Li and P co-doped wurtzite AlN (12.5% and 12.5% of cation sites, respectively), 0 GPa, Al36Li6P6N48 quasirandom supercell, single configuration
functional: HSE06
longitudinal sound speed along c at open circuit: 9.52 km/s

w-Al0.75Sc0.25N:La with La at 2.08% of cation sites, 0 GPa, Al35Sc12LaN48 quasirandom supercell, single configuration
functional: r²SCAN
longitudinal sound speed along c at open circuit: 9.18 km/s

wurtzite GaN with Zn on 6.25% of the cation sites and W on 2.08% of the cation sites, stress-free, one quasi-random Ga44Zn3WN48 cell
functional: HSE06
remark: not checked against measurements
longitudinal sound speed along c at open circuit: 7.77 km/s

wurtzite AlN with Sc on 16.7% of the cation sites, with the dopants confined to every second basal plane, stress-free, Al40Sc8N48 cell
functional: LDA
longitudinal sound speed along c at open circuit: 9.77 km/s

w-AlN:La with La at 16.7% of cation sites, (0001)-oriented film at +2% biaxial strain, single Al40La8N48 special quasirandom structure
functional: LDA
remark: not checked against measurements
longitudinal sound speed along c at open circuit: 8.35 km/s

Mg and Ta co-doped wurtzite AlN (33.3% and 16.7% of cation sites, respectively), 0 GPa, Al24Mg16Ta8N48 quasirandom supercell, single configuration
functional: r²SCAN
longitudinal sound speed along c at open circuit: 6.87 km/s

w-ZnO:Be with Be at 33.3% of cation sites, 0 GPa, Zn32Be16O48 quasirandom supercell, single configuration
functional: r²SCAN
remark: not checked against measurements
longitudinal sound speed along c at open circuit: 7.02 km/s

wurtzite AlN with Zn on 25% of the cation sites and Hf on 25% of the cation sites, stress-free, one quasi-random Al24Zn12Hf12N48 cell
functional: r²SCAN
longitudinal sound speed along c at open circuit: 6.38 km/s